Simulation summary

Q: What does rev-vdW-DF2 on r2SCAN+rVV10 geometries give for one nitrogen atom on suspended defect-free monolayer 1H-MoS₂ (remark: r2SCAN+rVV10 missed the one such barrier measured; bonds of the sheet break open; partly strain, at r2SCAN+rVV10's lattice constant)?
A: The ETS for permeation (relative to the free atom) is -0.28 eV and the energy relative to ½ N2 (at the transition state for passing through) is 4.84 eV.

Q: What does r2SCAN+rVV10 give for ZrCp(NMe2)3 adsorbed on bare Pt(111) (not dissociated, surface concentration 0.94E14 cm-2)?
A: The closest bonding distance of adsorbate N to surface Pt is 2.13 Å, the largest change in d(Zr–N) from the free to the adsorbed molecule is 0.150 Å, the largest change in d(Zr–C) from the free to the adsorbed molecule is 0.103 Å and the largest change in d(C–N) from the free to the adsorbed molecule is 0.026 Å.

Task: estimate the LAK on r2SCAN geometries result for a Zn atom (bonded to 4 O at 1.99 to 2.03 Å) in In-Zn-O in the amorphous phase (In:Zn at. ratio 1:3) (pristine, quenched model 4) (remark: such values missed their lab check; a learned potential made the glass).
Answer: C_Q(⁶⁷Zn) -11.1 MHz

Q: What does harmonic transition-state theory on r2SCAN+rVV10//rev-vdW-DF2 give for the decomposition step of surface-bound cyclic CH(SiCl)CHCHCHCH to cyclic CH(Si)CHCHCHCH plus adsorbed Cl on Co/Si-terminated CoSi₂(110) (remark: the same calculation in rev-vdW-DF2 missed its lab check on barriers)?
A: The log₁₀ of the forward rate constant kf (s⁻¹) at 200 °C is 6.3, the log₁₀ of the forward rate constant kf (s⁻¹) at 300 °C is 7.8, the log₁₀ of the forward rate constant kf (s⁻¹) at 400 °C is 8.8 and the log10 of the reverse reaction rate per site in s⁻¹ at unit coverages and 300 °C is 6.5.

Task: estimate the rev-vdW-DF2 result for the reaction (MeCp)* → cyclo[C(CH2)CHCHCHCH]* + H* on Rh(111).
Answer: C-H bond length in the transition state (breaking bond) 1.42 Å, imaginary frequency of the transition state (magnitude, rigid slab) 744 cm-1, net adsorbate charge at the transition state from Bader analysis -0.10 e and zero-point vibrational energy correction to the forward reaction barrier -0.14 eV

Task: estimate the r²SCAN result for slip by 1/3[1-100] on (0001) in Ru (P63/mmc) (under 3% tensile strain along the plane's normal, counting the work against that constant stress).
Answer: slip vector magnitude 1.561 Å

Q: What does HSE06 ΔSCF on r2SCAN+rVV10 geometries give for a Si atom (in C3H7Cl2Si; bonded to C and 2 Cl, and to 2 O of the surface) of the adsorbed product of the step O-H* + Si(nPr)Cl3 → O-Si(nPr)Cl2* + HCl on hydroxylated m-HfO₂(1̄11) with terminal and bridging OH coverages of 2.3 and 2.3 nm⁻² (coverage 0.76 × 10¹⁴ cm⁻²) (remark: its lab check passed, but had no case like this; the product may have lower forms)?
A: The Si 2p3/2 XPS binding energy referred to the vacuum level of the surface before adsorption and calibrated to a single measured peak is 107.00 eV.

Task: estimate the harmonic transition-state theory on rev-vdW-DF2 result for the bond scission of adsorbed CH₃CH(CH₃)NCHCNC(CH₃)CH₃ that gives CH₃CH(CH₃)NCHCNC(CH₂)CH₃* and H* on nickel (111) (remark: this method missed its lab check on barriers).
Answer: log₁₀ of the forward rate constant kf (s⁻¹) at 200 °C 5.0, log₁₀ of the forward rate constant kf (s⁻¹) at 300 °C 6.2, log₁₀ of the forward rate constant kf (s⁻¹) at 400 °C 7.1 and log10 of the reverse reaction rate per site in s⁻¹ at unit coverages and 300 °C 6.5

Q: What does r2SCAN-D4//ωB97X-D3(BJ) give for the gas-phase dissociation SiCl2(OEt) → SiCl(OEt) + Cl (remark: not checked against measurements)?
A: The BDE(0 K) is 3.00 eV.

Q: What does r²SCAN give for Pd3Si (Pnma) (r2SCAN structure, axes c < a < b)?
A: The specific Sharvin conductance, (001) plane is 0.216 ×10¹⁵ S/m², the specific Sharvin conductance, (100) plane is 0.235 ×10¹⁵ S/m², the specific Sharvin conductance, (010) plane is 0.262 ×10¹⁵ S/m², the specific Sharvin conductance, (110) plane is 0.249 ×10¹⁵ S/m², the specific Sharvin conductance, (101) plane is 0.238 ×10¹⁵ S/m² and the specific Sharvin conductance, (011) plane is 0.237 ×10¹⁵ S/m².

Q: What does PBE0-D3(BJ)//ωB97X-D3(BJ) give for the gas-phase dissociative ionization e⁻ + Ti(NH2)2(NMe2) → Ti(NH2)2 + NMe2⁺ + 2 e⁻ (remark: not checked against measurements; a ground state's spin is unsure; the ion is taken intact, though it has a lower isomer)?
A: The thermodynamic threshold (T = 0 K) is 12.18 eV.

Q: What does optB88-vdW//rev-vdW-DF2 give for loss of one H atom from adsorbed SiHOH to the surface, forming SiOH* and H*, on Si-terminated MoSi₂(112) in the tetragonal phase (remark: the same calculation in rev-vdW-DF2 missed its lab check)?
A: The reaction barrier measured from the adsorbed reactant is 0.76 eV.